{"compound": "near-interface F-decorated C_Si defect in the polar-face SiO₂/4H-SiC stack", "system": "3.2 Å into the 4H-SiC from interface 1, the Si face, (0001), of 4H-SiC against SiO2", "method": "r2SCAN meta-GGA", "remark": "one site in one model; a metastable level in HSE06; includes a wider rearrangement of the stack; the same calculation in HSE06 missed its lab check", "E_t − E_v (+3/+2), 4H-SiC [eV]": 0.33}